amorphous indium gallium oxide with an atomic In:Ga ratio of 1:2, O atom (bonded to 1 In and 2 Ga; to 2 In and 2 Ga without the defect; 3.63 Å from the defect) at an O vacancy holding one H (charge -1; as H on metal; the missing O was bonded to 1 In and 3 Ga; nearest metals Ga at 1.7 Å, Ga at 1.9 Å, Ga at 2.2 Å, In at 2.5 Å and Ga at 3.4 Å) by r2SCAN (remark: not checked against measurements; a learned potential made the glass; it may ionize in a larger cell; metals trap two of the electrons, and in HSE06 such forms are almost never as stable as charge +1; without the cell's charged background, about 0.2 eV higher per unit of positive charge; with the core hole its sign may differ) -> initial-state O 1s binding-energy shift (relative to its element's mean in the defect-free film) -0.37 eV, initial-state O 1s binding-energy shift (relative to the same atom without the defect) -0.58 eV
amorphous indium gallium oxide with an atomic In:Ga ratio of 2:1, O atom (bonded to 4 In; to 5 In without the defect; 2.76 Å from the defect) at an O vacancy holding one H (charge +1; as H on metal; the missing O was bonded to 4 In; nearest metals In at 2.0 Å, In at 2.2 Å, In at 2.3 Å, In at 2.6 Å and In at 3.6 Å) by r2SCAN (remark: not checked against measurements; a learned potential made the glass; without the cell's charged background, about 0.2 eV higher per unit of positive charge; with the core hole its sign may differ) -> initial-state O 1s binding-energy shift (relative to its element's mean in the defect-free film) 0.00 eV, initial-state O 1s binding-energy shift (relative to the same atom without the defect) 0.01 eV
amorphous indium zinc oxide with an atomic In:Zn ratio of 1:2, O atom (bonded to 2 In and 1 Zn; 3.20 Å from the defect) at an O vacancy (charge 0; the missing O was bonded to 1 In and 3 Zn; nearest metals Zn at 1.7 Å, In at 2.4 Å, Zn at 2.4 Å, Zn at 2.7 Å and Zn at 3.0 Å) by r2SCAN (remark: not checked against measurements; a learned potential made the glass; with the core hole its sign may differ) -> initial-state O 1s binding-energy shift (relative to its element's mean in the defect-free film) -0.21 eV, initial-state O 1s binding-energy shift (relative to the same atom without the defect) 0.07 eV
amorphous mixed oxide of indium, gallium and zinc in the atomic proportions 2:1:1, O atom (bonded to 3 In; to 4 In without the defect; 3.22 Å from the defect) at an O vacancy holding two H (charge +2; as one H on metal and a hydroxyl; the missing O was bonded to 1 In, 2 Ga and 1 Zn; nearest metals Ga at 1.7 Å, Zn at 2.0 Å, In at 2.2 Å, Ga at 2.9 Å and In at 3.8 Å) by r2SCAN (remark: not checked against measurements; a learned potential made the glass; without the cell's charged background, about 0.2 eV higher per unit of positive charge; with the core hole its sign may differ) -> initial-state O 1s binding-energy shift (relative to its element's mean in the defect-free film) 0.20 eV, initial-state O 1s binding-energy shift (relative to the same atom without the defect) -0.06 eV
amorphous mixed oxide of indium, gallium and zinc in the atomic proportions 1:1:4, O atom (bonded to 2 In and 2 Zn; 2.89 Å from the defect) at an O vacancy with one H 3.0 Å away (charge -1; as H on metal; the missing O was bonded to 1 In and 2 Zn; the metals nearest to the vacant site are In at 1.5 Å, Zn at 1.7 Å, Zn at 2.6 Å, Ga at 3.1 Å and Zn at 3.1 Å) by r2SCAN (remark: not checked against measurements; a learned potential made the glass; metals trap two of the electrons, and in HSE06 such forms are almost never as stable as charge +1; without the cell's charged background, about 0.2 eV higher per unit of positive charge; with the core hole its sign may differ) -> initial-state O 1s binding-energy shift (relative to its element's mean in the defect-free film) -0.30 eV, initial-state O 1s binding-energy shift (relative to the same atom without the defect) -0.21 eV
amorphous indium zinc oxide with an atomic In:Zn ratio of 5:1, O atom (bonded to 4 In; 3.50 Å from the defect) at an O vacancy (charge +2; the missing O was bonded to 4 In; nearest metals In at 1.8 Å, In at 2.4 Å, In at 2.9 Å, In at 3.0 Å and Zn at 3.2 Å) by r2SCAN (remark: not checked against measurements; a learned potential made the glass; without the cell's charged background, about 0.2 eV higher per unit of positive charge; with the core hole its sign may differ) -> initial-state O 1s binding-energy shift (relative to its element's mean in the defect-free film) 0.11 eV, initial-state O 1s binding-energy shift (relative to the same atom without the defect) 0.09 eV
amorphous In-Ga-Zn oxide (In:Ga:Zn = 2:3:1), O atom (bonded to 1 In and 2 Ga; 2.86 Å from the defect) at interstitial H (charge -1; as a hydroxyl; nearest metals Zn at 2.4 Å, In at 2.5 Å, In at 2.5 Å, Ga at 2.7 Å and Ga at 2.7 Å) by r2SCAN (remark: not checked against measurements; a learned potential made the glass; metals trap two of the electrons, and in HSE06 such forms are almost never as stable as charge +1; without the cell's charged background, about 0.2 eV higher per unit of positive charge; with the core hole its sign may differ) -> initial-state O 1s binding-energy shift (relative to its element's mean in the defect-free film) 0.06 eV, initial-state O 1s binding-energy shift (relative to the same atom without the defect) -0.11 eV
amorphous In-Ga-Zn oxide (In:Ga:Zn = 1:3:6), O atom (bonded to 2 Ga and 1 Zn; 3.53 Å from the defect) at interstitial H (charge -1; as H on metal; nearest metals Zn at 1.7 Å, Ga at 1.9 Å, Ga at 2.8 Å, In at 2.8 Å and Zn at 2.9 Å) by r2SCAN (remark: not checked against measurements; a learned potential made the glass; usually not the lowest form at this charge; without the cell's charged background, about 0.2 eV higher per unit of positive charge; with the core hole its sign may differ) -> initial-state O 1s binding-energy shift (relative to its element's mean in the defect-free film) 0.20 eV, initial-state O 1s binding-energy shift (relative to the same atom without the defect) -0.20 eV
amorphous In-Ga oxide (In:Ga = 1:5), O atom (bonded to 3 Ga; 2.88 Å from the defect) at an O vacancy holding two H (charge +2; as one H on metal and a hydroxyl; the missing O was bonded to 3 Ga; nearest metals Ga at 1.8 Å, Ga at 2.1 Å, Ga at 2.1 Å, Ga at 3.1 Å and Ga at 3.6 Å) by r2SCAN (remark: not checked against measurements; a learned potential made the glass; without the cell's charged background, about 0.2 eV higher per unit of positive charge; with the core hole its sign may differ) -> initial-state O 1s binding-energy shift (relative to its element's mean in the defect-free film) 0.55 eV, initial-state O 1s binding-energy shift (relative to the same atom without the defect) 0.02 eV
amorphous mixed oxide of indium, gallium and zinc in the atomic proportions 1:4:1, O atom (bonded to 1 In and 2 Ga; 2.98 Å from the defect) at an O vacancy (charge 0; the missing O was bonded to 1 In, 1 Ga and 1 Zn; nearest metals Ga at 1.5 Å, In at 1.6 Å, Zn at 2.2 Å, Ga at 3.3 Å and Ga at 3.6 Å) by r2SCAN (remark: not checked against measurements; a learned potential made the glass; with the core hole its sign may differ) -> initial-state O 1s binding-energy shift (relative to its element's mean in the defect-free film) -0.05 eV, initial-state O 1s binding-energy shift (relative to the same atom without the defect) 0.11 eV
amorphous mixed oxide of indium, gallium and zinc in the atomic proportions 2:1:2, O atom (bonded to 2 In and 2 Zn; 3.43 Å from the defect) at an O vacancy with one H 2.9 Å away (charge -1; as H on metal; the missing O was bonded to 2 Ga and 1 Zn; the metals nearest to the vacant site are In at 2.1 Å, In at 2.1 Å, Zn at 2.2 Å, Zn at 3.3 Å and Ga at 3.4 Å) by r2SCAN (remark: not checked against measurements; a learned potential made the glass; it may ionize in a larger cell; metals trap two of the electrons, and in HSE06 such forms are almost never as stable as charge +1; includes a lasting rearrangement of the glass; without the cell's charged background, about 0.2 eV higher per unit of positive charge; with the core hole its sign may differ) -> initial-state O 1s binding-energy shift (relative to its element's mean in the defect-free film) 0.01 eV, initial-state O 1s binding-energy shift (relative to the same atom without the defect) 0.05 eV
amorphous gallium zinc oxide with an atomic Ga:Zn ratio of 1:2, O atom (bonded to 1 Ga and 3 Zn; 3.35 Å from the defect) at interstitial H (charge -1; as H on metal; nearest metals Zn at 1.6 Å, Zn at 1.7 Å, Zn at 2.0 Å, Zn at 2.7 Å and Zn at 3.4 Å) by r2SCAN (remark: not checked against measurements; a learned potential made the glass; usually not the lowest form at this charge; without the cell's charged background, about 0.2 eV higher per unit of positive charge; with the core hole its sign may differ) -> initial-state O 1s binding-energy shift (relative to its element's mean in the defect-free film) -0.61 eV, initial-state O 1s binding-energy shift (relative to the same atom without the defect) 0.05 eV
amorphous gallium zinc oxide with an atomic Ga:Zn ratio of 1:1, O atom (bonded to 2 Ga and 1 Zn; 2.53 Å from the defect) at an O vacancy holding one H (charge +1; as H on metal; the missing O was bonded to 1 Ga and 2 Zn; nearest metals Zn at 2.0 Å, Ga at 2.1 Å, Zn at 2.3 Å, Ga at 2.9 Å and Ga at 3.2 Å) by r2SCAN (remark: not checked against measurements; a learned potential made the glass; without the cell's charged background, about 0.2 eV higher per unit of positive charge; with the core hole its sign may differ) -> initial-state O 1s binding-energy shift (relative to its element's mean in the defect-free film) 0.22 eV, initial-state O 1s binding-energy shift (relative to the same atom without the defect) -0.17 eV
amorphous mixed oxide of indium, gallium and zinc in the atomic proportions 1:1:2, O atom (bonded to 1 In, 1 Ga and 2 Zn; 2.99 Å from the defect) at interstitial H (charge +1; as a hydroxyl; nearest metals Zn at 2.4 Å, Zn at 2.4 Å, Zn at 2.5 Å, In at 2.7 Å and Zn at 2.8 Å) by r2SCAN (remark: not checked against measurements; a learned potential made the glass; includes a lasting rearrangement of the glass; without the cell's charged background, about 0.2 eV higher per unit of positive charge; with the core hole its sign may differ) -> initial-state O 1s binding-energy shift (relative to its element's mean in the defect-free film) 0.64 eV, initial-state O 1s binding-energy shift (relative to the same atom without the defect) -0.04 eV
amorphous InGaZnO4, O atom (bonded to 1 In, 1 Ga and 1 Zn; 3.55 Å from the defect) at an O vacancy holding one H (charge -1; as H on metal; the missing O was bonded to 2 In and 2 Zn; nearest metals Zn at 1.8 Å, Zn at 2.0 Å, In at 2.1 Å, In at 2.6 Å and Zn at 3.8 Å) by r2SCAN (remark: not checked against measurements; a learned potential made the glass; it may ionize in a larger cell; metals trap two of the electrons, and in HSE06 such forms are almost never as stable as charge +1; without the cell's charged background, about 0.2 eV higher per unit of positive charge; with the core hole its sign may differ) -> initial-state O 1s binding-energy shift (relative to its element's mean in the defect-free film) -0.42 eV, initial-state O 1s binding-energy shift (relative to the same atom without the defect) -0.18 eV
amorphous mixed oxide of indium, gallium and zinc in the atomic proportions 3:2:1, O atom (bonded to 2 In, 1 Ga and 1 Zn; 3.79 Å from the defect) at interstitial H (charge +1; as a hydroxyl; nearest metals Zn at 2.4 Å, In at 2.5 Å, Zn at 2.5 Å, Ga at 2.6 Å and Zn at 2.7 Å) by r2SCAN (remark: not checked against measurements; a learned potential made the glass; without the cell's charged background, about 0.2 eV higher per unit of positive charge; with the core hole its sign may differ) -> initial-state O 1s binding-energy shift (relative to its element's mean in the defect-free film) 0.61 eV, initial-state O 1s binding-energy shift (relative to the same atom without the defect) 0.08 eV
amorphous indium gallium oxide with an atomic In:Ga ratio of 1:1, O atom (bonded to 2 In and 1 Ga; 3.86 Å from the defect) at an O vacancy (charge +2; the missing O was bonded to 1 In and 3 Ga; nearest metals Ga at 2.2 Å, Ga at 2.3 Å, Ga at 2.3 Å, In at 2.7 Å and Ga at 3.0 Å) by r2SCAN (remark: not checked against measurements; a learned potential made the glass; without the cell's charged background, about 0.2 eV higher per unit of positive charge; with the core hole its sign may differ) -> initial-state O 1s binding-energy shift (relative to its element's mean in the defect-free film) 0.27 eV, initial-state O 1s binding-energy shift (relative to the same atom without the defect) 0.36 eV
amorphous mixed oxide of indium, gallium and zinc in the atomic proportions 3:1:1, O atom (bonded to 2 In and 1 Ga; 2.44 Å from the defect) at interstitial H (charge +1; as a hydroxyl; nearest metals Zn at 2.4 Å, In at 2.6 Å, In at 2.7 Å, In at 2.8 Å and In at 3.4 Å) by r2SCAN (remark: not checked against measurements; a learned potential made the glass; without the cell's charged background, about 0.2 eV higher per unit of positive charge; with the core hole its sign may differ) -> initial-state O 1s binding-energy shift (relative to its element's mean in the defect-free film) -0.20 eV, initial-state O 1s binding-energy shift (relative to the same atom without the defect) 0.06 eV
amorphous indium zinc oxide with an atomic In:Zn ratio of 1:1, O atom (bonded to 2 In and 2 Zn; 3.13 Å from the defect) at interstitial H (charge -1; as a hydroxyl; nearest metals In at 2.5 Å, In at 2.7 Å, In at 2.8 Å, In at 2.8 Å and In at 3.1 Å) by r2SCAN (remark: not checked against measurements; a learned potential made the glass; it may ionize in a larger cell; metals trap two of the electrons, and in HSE06 such forms are almost never as stable as charge +1; without the cell's charged background, about 0.2 eV higher per unit of positive charge; with the core hole its sign may differ) -> initial-state O 1s binding-energy shift (relative to its element's mean in the defect-free film) 0.15 eV, initial-state O 1s binding-energy shift (relative to the same atom without the defect) -0.04 eV
amorphous mixed oxide of indium, gallium and zinc in the atomic proportions 4:1:1, O atom (bonded to 2 In and 1 Ga; 3.68 Å from the defect) at an O vacancy holding one H (charge -1; as H on metal; the missing O was bonded to 2 In, 1 Ga and 1 Zn; nearest metals Zn at 2.0 Å, In at 2.2 Å, In at 2.3 Å, Ga at 2.5 Å and Ga at 3.3 Å) by r2SCAN (remark: not checked against measurements; a learned potential made the glass; it may ionize in a larger cell; metals trap two of the electrons, and in HSE06 such forms are almost never as stable as charge +1; without the cell's charged background, about 0.2 eV higher per unit of positive charge; with the core hole its sign may differ) -> initial-state O 1s binding-energy shift (relative to its element's mean in the defect-free film) -0.26 eV, initial-state O 1s binding-energy shift (relative to the same atom without the defect) -0.18 eV
amorphous indium gallium oxide with an atomic In:Ga ratio of 3:1, O atom (bonded to 3 In; 2.93 Å from the defect) at an O vacancy holding two H (charge +2; as one H on metal and a hydroxyl; the missing O was bonded to 3 In and 1 Ga; nearest metals In at 2.1 Å, Ga at 2.2 Å, In at 2.2 Å, In at 2.5 Å and In at 3.4 Å) by r2SCAN (remark: not checked against measurements; a learned potential made the glass; without the cell's charged background, about 0.2 eV higher per unit of positive charge; with the core hole its sign may differ) -> initial-state O 1s binding-energy shift (relative to its element's mean in the defect-free film) 0.24 eV, initial-state O 1s binding-energy shift (relative to the same atom without the defect) 0.11 eV
amorphous In-Zn oxide (In:Zn = 2:1), O atom (bonded to 2 In and 2 Zn; 3.53 Å from the defect) at interstitial H (charge -1; as a hydroxyl; nearest metals In at 2.2 Å, In at 2.5 Å, Zn at 2.5 Å, In at 2.9 Å and Zn at 3.2 Å) by r2SCAN (remark: not checked against measurements; a learned potential made the glass; it may ionize in a larger cell; metals trap two of the electrons, and in HSE06 such forms are almost never as stable as charge +1; without the cell's charged background, about 0.2 eV higher per unit of positive charge; with the core hole its sign may differ) -> initial-state O 1s binding-energy shift (relative to its element's mean in the defect-free film) -0.19 eV, initial-state O 1s binding-energy shift (relative to the same atom without the defect) -0.02 eV
amorphous mixed oxide of indium, gallium and zinc in the atomic proportions 1:3:2, O atom (bonded to 2 Ga and 1 Zn; to 2 Ga and 2 Zn without the defect; 3.20 Å from the defect) at an O vacancy with one H 3.9 Å away (charge -1; as H on metal; the missing O was bonded to 1 Ga and 3 Zn; the metals nearest to the vacant site are Ga at 1.6 Å, Zn at 1.6 Å, Ga at 2.0 Å, Ga at 3.2 Å and Ga at 3.3 Å) by r2SCAN (remark: not checked against measurements; a learned potential made the glass; it may ionize in a larger cell; metals trap two of the electrons, and in HSE06 such forms are almost never as stable as charge +1; without the cell's charged background, about 0.2 eV higher per unit of positive charge; with the core hole its sign may differ) -> initial-state O 1s binding-energy shift (relative to its element's mean in the defect-free film) 0.10 eV, initial-state O 1s binding-energy shift (relative to the same atom without the defect) 0.05 eV
amorphous gallium zinc oxide with an atomic Ga:Zn ratio of 2:1, O atom (bonded to 2 Ga and 1 Zn; 2.83 Å from the defect) at interstitial H (charge -1; as a hydroxyl; nearest metals Ga at 2.4 Å, Zn at 2.7 Å, Ga at 2.8 Å, Ga at 3.0 Å and Ga at 3.0 Å) by r2SCAN (remark: not checked against measurements; a learned potential made the glass; metals trap two of the electrons; without the cell's charged background, about 0.2 eV higher per unit of positive charge; with the core hole its sign may differ) -> initial-state O 1s binding-energy shift (relative to its element's mean in the defect-free film) 0.01 eV, initial-state O 1s binding-energy shift (relative to the same atom without the defect) -0.25 eV
amorphous gallium zinc oxide with an atomic Ga:Zn ratio of 1:5, O atom (bonded to 1 Ga and 2 Zn; to 1 Ga and 3 Zn without the defect; 2.61 Å from the defect) at an O vacancy holding one H (charge -1; as H on metal; the missing O was bonded to 1 Ga and 3 Zn; nearest metals Zn at 1.6 Å, Zn at 2.2 Å, Zn at 2.2 Å, Ga at 2.3 Å and Zn at 3.3 Å) by r2SCAN (remark: not checked against measurements; a learned potential made the glass; it may ionize in a larger cell; metals trap two of the electrons, and in HSE06 such forms are almost never as stable as charge +1; without the cell's charged background, about 0.2 eV higher per unit of positive charge; with the core hole its sign may differ) -> initial-state O 1s binding-energy shift (relative to its element's mean in the defect-free film) -0.42 eV, initial-state O 1s binding-energy shift (relative to the same atom without the defect) -0.69 eV
amorphous mixed oxide of indium, gallium and zinc in the atomic proportions 3:1:2, O atom (bonded to 1 In, 1 Ga and 1 Zn; to 2 In, 1 Ga and 1 Zn without the defect; 2.90 Å from the defect) at interstitial H (charge -1; as H on metal; nearest metals Zn at 1.7 Å, In at 1.9 Å, In at 2.2 Å, In at 2.8 Å and In at 3.2 Å) by r2SCAN (remark: not checked against measurements; a learned potential made the glass; usually not the lowest form at this charge; without the cell's charged background, about 0.2 eV higher per unit of positive charge; with the core hole its sign may differ) -> initial-state O 1s binding-energy shift (relative to its element's mean in the defect-free film) 0.48 eV, initial-state O 1s binding-energy shift (relative to the same atom without the defect) 0.13 eV